Calculated properties

Compound & Space group & System & Functional & Remark & Conduction-band effective mass [mₑ] \\
\hline
Zn6S5Se & P3m1 & +1.5% biaxial strain in the (0001) plane & DFT-PBEsol & - & 0.15 \\
InNbO$_8$Si$_2$ & I$\bar{4}$m2, tetragonal & - & DFT-PBEsol & - & 1.56 \\
AsBi$_5$Se$_4$Te$_5$ & P3m1, trigonal & - & r²SCAN+D3(BJ) & doubtful: the gap is so narrow that the bands may be inverted & 0.35 \\
HfO$_6$Si$_2$ & C222, orthorhombic & - & DFT-PBE & - & 0.58 \\